{"compound": "AgInCr2O8", "space_group": "I-4", "system": "(001) plane strained biaxially by -0.8%", "method": "GGA-PBE", "remark": "doubtful", "volume [Å³ per atom]": 11.9}
{"compound": "ordered Cd0.5Mg0.5V2O4", "space_group": "F-43m", "method": "LDA", "net magnetic moment [μB per atom]": 0.14}
{"compound": "BeO", "space_group": "P42/mnm", "method": "GGA-PBEsol", "hole mass (harmonic mean over directions) [m_e]": 1.208}
{"compound": "ScGaAlN3", "space_group": "P3m1", "method": "PET-MAD-S 1.6 (machine-learned potential)", "remark": "without LO-TO splitting", "highest zone-center phonon frequency [cm⁻¹]": 741}